Calculated properties

Compound & Symmetry & System & Theory & Remark & Result & measured \\
\hline
TiF4 & I41/amd & no spin & r2SCAN+rVV10 & - & density 4.05 g/cm3; cohesive energy per atom 5.26 eV per atom & TiF4 (Pnma): density 2.798 g/cm³ (293.7 K), cohesive energy 5.06 eV per atom (heats of formation) \\
CaAuP & P6$_3$/mmc & - & r²SCAN & - & net spin moment 0.00 μB per atom & - \\
LiCr(CO$_3$)$_2$ & R$\bar{3}$ & element: Li & r2SCAN+U & - & energy above hull after full Li removal 109 meV per atom & - \\
RuBeSi & Fdd2 & - & GGA-PBE & - & net spin moment 0.00 μB per atom & - \\
Ba3CoN3 & P63/m & double counting: fixed, kelvin: 600 & PBEsol+DMFT at 600 K with a fixed double counting, paramagnetic & - & DMFT gap in the paramagnetic phase 0.0 eV; correlation-induced mass enhancement calculated with DMFT 2.7; DMFT-calculated electronic heat capacity coefficient per f.u. 49.5 mJ/(mol K²); maximum persistent local magnetic moment along one axis in the paramagnetic state (DMFT) 1.3 μ_B; largest single-axis instantaneous local moment from dynamical mean-field theory 1.82 μ_B & - \\
Ag$_2$ZnTe$_2$ & P4$_2$/nmc & - & r²SCAN & - & cell volume per atom 26.7 Å³/atom & - \\
Ti$_3$Ir$_3$Bi$_2$Sb & P3m1 & - & r2SCAN+D4 & - & density 11.67 g/cm3; energy relative to competing phases 55 meV per atom & - \\
CaNi$_2$GaO$_6$ & C2/m & - & HSE & - & theoretical band gap 0.70 eV & - \\
CsCuO2 & C2/c & no spin & r2SCAN+U & - & theoretical band gap 1.45 eV & - \\
Cs$_2$ZnCo$_2$S$_4$ & P4$_2$/nnm & - & a study of an altermagnet's splitting in HSE06 (with r2SCAN's k-mesh correction) & from a coarse k-mesh & average altermagnetic spin splitting (HSE06) 0.101 eV & - \\
ThVB$_4$ & Cmmm & - & r2SCAN+rVV10 & - & cell volume per atom 11.0 Å³/atom & - \\
PaCuGe & P6$_3$/mmc & - & GGA-PBEsol & - & cell volume per atom 18.4 Å³/atom & - \\